Computed values

1. (100)-oriented TaVGe surface (P4/nmm), film thickness 3.6 Å: r²SCAN D(E) averaged from about 0.2 eV below to about 0.2 eV above E$_{F}$ 0.933 states/eV per atom
2. (001)-oriented Pt$_{2}$AuAg$_{8}$ surface (C2/m), film thickness 18.3 Å: rMS-RPBEl D(E) averaged from about 0.2 eV below to about 0.2 eV above E$_{F}$ 0.327 states/eV per atom
3. Mg4Ag5Zn (P4/mmm): OFR2 D(E) averaged from about 0.2 eV below to about 0.2 eV above E$_{F}$ 0.262 states/eV per atom
4. (100)-oriented YNiCuSi$_{2}$ surface (I$\bar{4}$m2), film thickness 5.9 Å: r²SCAN D(E) averaged from about 0.2 eV below to about 0.2 eV above E$_{F}$ 0.621 states/eV per atom